1. In diffusion along the fcc Cu Σ3[1-10](111) STGB: DFT (r2SCAN) (remark: this method missed its lab check) energy of the substitutional In above the most stable state of In there 0.00 eV, energy of the pair of substitutional In and a vacancy on Cu sites above the most stable state of In there 0.86 eV